DFT results

| compound | case | functional | remark | magnetic moment at the Mn solute site [Bohr magnetons] |
|---|---|---|---|---|
| Mn at the Σ7 (21-30)[0001] symmetric tilt grain boundary in hcp Ru | substituting for Ru, 3.28 solute atoms per nm² | DFT-PBEsol | - | 3.46 |
| Mn at the Σ17 (410)[001] symmetric tilt grain boundary in fcc Cu | substituting for Cu, 3.79 solute atoms per nm² | DFT (LDA) | - | 3.79 |
| Mn substituting for Al at the Σ3 (112)[1-10] symmetric tilt grain boundary in CsCl-type RuAl | 2.29 solute atoms per nm² | DFT-PBEsol | the functionals differ on the solute's moment | 1.83 |
| Mn on the Cu site at the (101)[010] symmetric tilt grain boundary of θ-CuAl₂ | areal solute density 1.08 atoms/nm² | DFT-PBEsol | a lower structure of the clean boundary exists; the solute's site lies off the boundary plane; the functionals differ on the solute's moment | 1.55 |